Simulation summary

According to r²SCAN, LiMn2GaO4 [I-42m] (remark: not the ground state; doubtful: the gap is so narrow that the bands may be inverted) has a hole conductivity effective mass (directional harmonic mean) of 0.592 m₀.